Computed values

crystal  system  method  remark  log10 of the prefactor of the reaction from the adsorbed state in s⁻¹ (250 °C)  log10 of the rate constant of the reaction from the adsorbed state in s⁻¹ (250 °C)
amorphous HfO₂ with 6.7×10¹⁴ OH/cm²  reaction O-H* + Hf(NMe2)4 → O-Hf(NMe2)3* + HNMe2 (Hf(NMe2)4 = tetrakis(dimethylamido)hafnium) at a full inhibitor layer of butanoic acid (bound by nPrCOOH + OH* → C4H7O2* + H2O; 5.0 per nm²), 10 Pa gas pressure, 1.19 nm² cell  transition-state theory on r2SCAN+rVV10  not checked against measurements; from a constrained structure, not a true saddle; one patch of a glass that a learned potential made; with estimated vibrations  9.9  -43.7